Calculated properties

Q: What does HSE06 ΔSCF on r2SCAN geometries give for a Zn atom (neighbours O at 1.99, 2.00, 2.05 and 2.05 Å; nearest metal Zn at 2.94 Å) in a-InGaZnO4 model prepared by cooling at 270 K/ps (pristine, quenched model 4) (remark: not checked against measurements; a learned potential made the glass)?
A: The Zn 2p chemical shift in binding energy, referenced to the average of all Zn sites in the defect-free film is 0.10 eV.